According to r²SCAN on r²SCAN+rVV10 geometries, a surface Ta atom (bonded to 5 N, and to F of the adsorbate; 0.5 Å below the adsorbate-free surface's top heavy atom) beside reacted HF (split into F (on Ta) and H (on Ta)) on TaN(100) (cubic, clean, distorted) (surface coverage 0.65 nm⁻²) (remark: the thin slab distorts; the surface is metastable, as it has a lower form; other products may be lower) has a Bader charge of Ta (ground state) of 2.17 e and a Bader charge of Ta (with the core hole, counting its charge) of 1.69 e.